Simulation summary

1. a-InGaZnO (In:Ga:Zn = 2:3:1), O atom (bonded to 3 Ga at 1.85 to 1.92 Å), melt-quench model no. 7, without defects: HSE06 on r²SCAN geometries (remark: such values missed their lab check; a learned potential made the glass) quadrupole coupling C_Q of ¹⁷O 6.43 MHz